At the HSE06+SOC level, hole transport in MgTi$_4$(PO$_4$)$_6$ (R$\bar{3}$) shows a largest ratio of power factor to scattering time at 300 K of 7.3 ×10¹⁰ W/(m K² s), a largest ratio of power factor to scattering time at 600 K of 10 ×10¹⁰ W/(m K² s) and a largest ratio of power factor to scattering time at 900 K of 11 ×10¹⁰ W/(m K² s). According to r²SCAN+SOC, n-type carriers in ordered K$_{1.5}$Na$_{0.5}$WO$_4$ (C2/c) (remark: The electrons are so heavy that they may hop rather than move in bands, which the calculation assumes) has a largest ratio of power factor to scattering time at 300 K of 4.9 ×10¹⁰ W/(m K² s), a largest ratio of power factor to scattering time at 600 K of 4.6 ×10¹⁰ W/(m K² s) and a largest ratio of power factor to scattering time at 900 K of 5.6 ×10¹⁰ W/(m K² s). At the HSE06+SOC level, holes in AgInGeS₄ (I4̄) shows a largest ratio of power factor to scattering time at 300 K of 33 ×10¹⁰ W/(m K² s), a largest ratio of power factor to scattering time at 600 K of 43 ×10¹⁰ W/(m K² s) and a largest ratio of power factor to scattering time at 900 K of 44 ×10¹⁰ W/(m K² s). At the r²SCAN+SOC level, holes in BaCa2O3 (P-3m1) shows a largest ratio of power factor to scattering time at 300 K of 21 ×10¹⁰ W/(m K² s), a largest ratio of power factor to scattering time at 600 K of 47 ×10¹⁰ W/(m K² s) and a largest ratio of power factor to scattering time at 900 K of 53 ×10¹⁰ W/(m K² s).